First-principles data

With ωB97M-V//r2SCAN+rVV10, we obtain for the reaction O-Fe(C5H5)* + N2H4 → O-Fe(NHNH2)* + CpH (co-reactant's ligand exchange; following O-H* + FeCp2 → O-Fe(C5H5)* + CpH; the grafted Fe is bonded to one O and one OH of the surface) on α-cristobalite SiO₂(101) with single silanols (one OH per surface Si) at 4.9 per nm² (periodic surface cell, 1.63 nm²) (remark: r2SCAN+rVV10 missed its lab check on barriers; a lower path may exist) an activation barrier relative to the adsorbed state of 1.72 eV, an E_TS − E(separated reactants) of 0.70 eV, an activation energy of the reverse reaction starting from the adsorbed products of 0.46 eV and an overall activation energy, largest rise from any state to a later one, with desorption included of 1.79 eV.

With rev-vdW-DF2//r2SCAN+rVV10, we obtain for the etch step (*Ge)2(*GeH)Ge(OH) + HF(g) + HF(g) → (*Ge)2(*GeH)GeF + HF(g) + H2O(g) (HF replacing OH, with a second HF as the proton's relay) on Ge(100)-(2×1), with one OH and one H on each dimer, and every OH on the same side of the row (at the Ge that starts bonded to O at 1.80, Ge at 2.44, Ge at 2.45 and Ge at 2.52 Å, whose 1.80 Å bond breaks, 1.28 nm² cell) (remark: r2SCAN+rVV10 missed its lab check on barriers) an activation barrier relative to the adsorbed reactants of 0.62 eV, an energy of the transition state with respect to the infinitely separated reactants of -1.01 eV, a reverse barrier height measured from the adsorbed product state of 0.20 eV and an overall activation energy (maximum energy rise from any state to any later state, desorption included) of 1.35 eV.